DFT results

Ca$_2$Sn$_3$O$_8$ (C2/m), substitutional tantalum on the tin site (Ta$_\text{Sn}$) (site 1 of 2), 1 in every 6 substituted by PET-OMat-S (machine-learned potential) → substitution energy -3.01 eV
Pt$_4$Cu$_2$Al$_9$ (P3m1), substitutional mercury on the aluminum site (Hg$_\text{Al}$) (site 6 of 9), 1 in every 27 substituted by OFR2 (remark: doubtful: it includes the strain energy of another functional's geometry) → substitution energy 1.08 eV
GaAl$_3$P$_3$Sb (P3m1) by DFT (r2SCAN) → calculated widest gap near the Fermi level 0.248 eV, calculated gap between filled and empty levels 0.248 eV
SrHN (110) surface (Cmcm), thickness t = 12.0 Å by hybrid DFT (HSE06) → calculated smallest direct gap 2.069 eV
Ag$_2$Cr$_2$TiSe$_6$ (10$\bar{1}$0) surface (P$\bar{3}$1m), thickness t = 16.3 Å by DFT (PBEsol) → work function 4.91 eV
K2N2F (C2/m), (010) surface, 7.6 Å film by DFT (r2SCAN) → density of states within about 0.2 eV of the Fermi level 0.600 states/eV per atom
Sc$_2$CoIn (P4/mmm) by DFT (r2SCAN) → volume 19.2 Å³/atom
IrNiGe$_2$ (Pmc2$_1$) by PET-OMat-S (machine-learned potential) → formation energy -0.30 eV/atom
Sc5Si3 (P63/mcm), Ge substituting for Sc (8-fold site), 1 in 20 by MS-B86bl → density of states within about 0.4 eV of the Fermi level 0.603 states/eV per atom
NbPt$_{12}$Al$_3$ (P4/mmm) by r²SCAN-L → density of states within about 0.4 eV of the Fermi level 0.473 states/eV per atom
TaMo$_5$ (10$\bar{1}$0) surface (P$\bar{3}$m1), thickness t = 7.7 Å by DFT (r2SCAN) → mean distance to the nearest neighbour 2.579 Å, distance between the film's outermost nuclei 6.159 Å, shortest distance between two atoms 2.513 Å
La$_4$Ti$_3$O$_{12}$ (R$\bar{3}$), substitutional hafnium on the titanium site (Hf$_\text{Ti}$) (site 2 of 2), 1 in every 6 substituted by DFT (PBEsol) → substitution energy -0.45 eV